Calculations on InHf2P (space group R3m) with r2SCAN meta-GGA yield an absorption of a small sphere in water (400 to 700 nm) of 13 μm²/μm³ and an absorption of a small sphere in water (700 to 1350 nm) of 5.3 μm²/μm³. Calculations on LaYZnIn (space group F-43m) with r2SCAN meta-GGA yield an absorption of a small sphere in water (400 to 700 nm) of 15 μm²/μm³ and an absorption of a small sphere in water (700 to 1350 nm) of 4.4 μm²/μm³. With r2SCAN+U, we obtain for RhFe2O6 (space group P42/mnm) an absorption of a small sphere in water (400 to 700 nm) of 20 μm²/μm³ and an absorption of a small sphere in water (700 to 1350 nm) of 8.6 μm²/μm³. With r2SCAN meta-GGA, we obtain for Nb4C2BiAs (space group P-6m2) an absorption of a small sphere in water (400 to 700 nm) of 14 μm²/μm³ and an absorption of a small sphere in water (700 to 1350 nm) of 4.2 μm²/μm³. With r2SCAN meta-GGA, we obtain for Zn2AuMgBa (space group Imm2) an absorption of a small sphere in water (400 to 700 nm) of 23 μm²/μm³ and an absorption of a small sphere in water (700 to 1350 nm) of 4.0 μm²/μm³. Calculations on AlHfIr2 (space group P4/mmm) with r2SCAN meta-GGA yield an absorption of a small sphere in water (400 to 700 nm) of 12 μm²/μm³ and an absorption of a small sphere in water (700 to 1350 nm) of 3.8 μm²/μm³. With r2SCAN meta-GGA, we obtain for ordered ScTe0.5S0.5 (space group R3m) an absorption of a small sphere in water (400 to 700 nm) of 20 μm²/μm³ and an absorption of a small sphere in water (700 to 1350 nm) of 7.9 μm²/μm³. Calculations on Co2Gd2Br (space group P-6m2) with r2SCAN meta-GGA yield an absorption of a small sphere in water (400 to 700 nm) of 14 μm²/μm³ and an absorption of a small sphere in water (700 to 1350 nm) of 6.6 μm²/μm³.